Q: What does r2SCAN meta-GGA give for the Σ3 (112) symmetric tilt grain boundary about the [1-10] axis in CsCl-type NiAl, with W substituting for Al (solute coverage 1.24 atoms/nm²)?
A: The minimum W-Ni internuclear distance is 2.47 Å, the minimum W-Al internuclear distance is 2.57 Å and the Δδn (normal expansion, relative to clean GB) is 0.03 Å.